gallium zinc oxide (amorphous, 5 Ga per 1 Zn), Ga atom (bonded to 5 O; 3.34 Å from the defect) at an O vacancy holding one H (charge +1; as H on metal; the missing O was bonded to 3 Ga; nearest metals Ga at 1.6 Å, Ga at 2.0 Å, Ga at 3.0 Å, Ga at 3.1 Å and Zn at 3.3 Å) | HSE06 on r2SCAN geometries (remark: such values missed their lab check; a learned potential made the glass; includes a lasting rearrangement of the glass) | ⁷¹Ga quadrupole coupling constant (C_Q): -18.1 MHz
gallium zinc oxide (amorphous, 1 Ga per 1 Zn), Ga atom (bonded to 4 O; 3.59 Å from the defect) at interstitial H (charge -1; as a hydroxyl; nearest metals Ga at 2.5 Å, Zn at 2.6 Å, Zn at 2.7 Å, Ga at 2.7 Å and Ga at 3.6 Å) | LAK on r2SCAN geometries (remark: such values missed their lab check; a learned potential made the glass; metals trap two of the electrons; includes a lasting rearrangement of the glass) | ⁷¹Ga quadrupole coupling constant (C_Q): -16.3 MHz
amorphous phase of InGaZnO4 (3 K/ps quench), Ga atom (bonded to 4 O; 3.55 Å from the defect) at an O vacancy holding one H (charge -1; as H on metal; the missing O was bonded to 2 Ga and 2 Zn; nearest metals Ga at 1.6 Å, Zn at 1.7 Å, Zn at 2.0 Å, Ga at 2.5 Å and Zn at 3.4 Å) | HSE06 on r2SCAN geometries (remark: such values missed their lab check; a learned potential made the glass; it may ionize in a larger cell; metals trap two of the electrons, and in HSE06 such forms are almost never as stable as charge +1; the sign means little, as η is near 1) | ⁷¹Ga quadrupole coupling constant (C_Q): 6.7 MHz
gallium zinc oxide (amorphous, 2 Ga per 1 Zn), Ga atom (bonded to 6 O; to 5 O without the defect; 2.70 Å from the defect) at an O vacancy holding two H (charge +2; as one H on metal and a hydroxyl; the missing O was bonded to 2 Ga and 1 Zn; nearest metals Ga at 1.7 Å, Zn at 2.0 Å, Ga at 2.5 Å, Zn at 2.9 Å and Ga at 3.1 Å) | r2SCAN (remark: such values missed their lab check; a learned potential made the glass; includes a lasting rearrangement of the glass) | ⁷¹Ga quadrupole coupling constant (C_Q): -12.3 MHz | asymmetry parameter η of the electric field gradient tensor: 0.88